Calculated properties

Compound	Symmetry	Case	Method	Result
trigonal ZnCuLaAs₂	P3m1	(011̄2) surface plane	r2SCAN	specific surface energy 0.6 J/m²
cubic Bi₃LuSr₃	P2₁3	-	r2SCAN+rVV10	calculated density 7.39 g cm⁻³; decomposition energy ΔE_d (compound minus competing phases) 7 meV atom⁻¹; crystal binding energy relative to isolated atoms 3.63 eV per atom
orthorhombic SmTl₂Cl₅	Pnma	(011) surface plane	r2SCAN+rVV10	specific surface energy 0.3 J/m²
LaBi2Te4I	P3m1	-	r2SCAN with spin-orbit coupling	r²SCAN spin-splitting energy ΔE at the CBM 267 meV; linear spin-splitting coefficient at the conduction band minimum (r2SCAN) 3.25 eV Å; proportion of Rashba-type spin texture at the CB edge calculated with r²SCAN 100 %; fraction of the CBM spin texture along a single axis (r2SCAN) 50 %; overall single-axis fraction of the CBM spin texture (r2SCAN) 50 %; valley splitting energy at the top of the valence band with the r2SCAN meta-GGA 0.000 meV